Au2CuZn in P4/mmm | GAM | formation energy from the elements -0.12 eV per atom
Zr2NiSi2 in Immm | PET-OMat-S (machine-learned potential) | formation energy from the elements -0.91 eV per atom
Zr3Ti2VPd2 in C2 | HSE06 hybrid DFT (remark: doubtful: it includes the strain energy of another functional's geometry) | formation energy from the elements -0.27 eV per atom
CS2 in R-3c | optB86b-vdW (remark: doubtful: it includes the strain energy of another functional's geometry) | formation energy from the elements 0.19 eV per atom
WV2S2Se4 in Cm | rev-vdW-DF2 | formation energy from the elements -0.78 eV per atom
ZrSnSe4 in Imm2 | MACE-MPA-0 (machine-learned potential) (remark: doubtful: it includes the strain energy of another functional's geometry) | formation energy from the elements -0.81 eV per atom
ZrRuCoAl in F-43m | HSE06 hybrid DFT (remark: doubtful: it includes the strain energy of another functional's geometry) | formation energy from the elements -0.70 eV per atom
Rb2Ag2HfTe4 in C2/m | SOGGA | formation energy from the elements -0.66 eV per atom
AuNi4In in P-6m2 | DFT (PBEsol) | formation energy from the elements 0.06 eV per atom
Au2InSb in P-1 | PET-OMat-S (machine-learned potential) | formation energy from the elements -0.14 eV per atom
La2NiIn4Ge2 in I4/mmm | vdW-DF2 | formation energy from the elements -0.37 eV per atom
Na3TaS4 in I-42m | DFT (PBEsol) | formation energy from the elements -1.08 eV per atom
NbCu2Al in P4/mmm | RPA@r2SCAN | formation energy from the elements -0.12 eV per atom
TiRh4Zn2Ge in P4/mmm | r2SCAN+SOC (remark: doubtful: it includes the strain energy of another functional's geometry) | formation energy from the elements -0.71 eV per atom
Sr4Al5Si in Amm2 | rMS-RPBEl (remark: doubtful: it includes the strain energy of another functional's geometry) | formation energy from the elements -0.25 eV per atom
CoNi3GeSi3 in R3 | rMS-RPBEl (remark: doubtful: it includes the strain energy of another functional's geometry) | formation energy from the elements -0.40 eV per atom
Nb2Co3Ir in R-3m | DFT (PBEsol) | formation energy from the elements -0.27 eV per atom
Sn3Ge7C6 in R3m | r2SCAN meta-GGA | formation energy from the elements 0.59 eV per atom
TaNb2MoC4 in P-1, atomic ordering with P-1 symmetry | r2SCAN+SOC (remark: doubtful: it includes the strain energy of another functional's geometry) | formation energy from the elements -0.52 eV per atom
AuSn2Sb3 in Cc | r2SCAN meta-GGA | formation energy from the elements -0.01 eV per atom
TaSi3C2Ge2 in P-4m2 | HSE06 hybrid DFT (remark: doubtful: it includes the strain energy of another functional's geometry) | formation energy from the elements 0.18 eV per atom
BaCaMn4Bi4 in Pm | HSE06 hybrid DFT (remark: not the ground state; doubtful: it includes the strain energy of another functional's geometry) | formation energy from the elements -0.25 eV per atom
Mn2AlGa in P4/mmm | r2SCAN meta-GGA | formation energy from the elements -0.27 eV per atom
K2FeSe2 in Ibam | HSE06 hybrid DFT | formation energy from the elements -1.07 eV per atom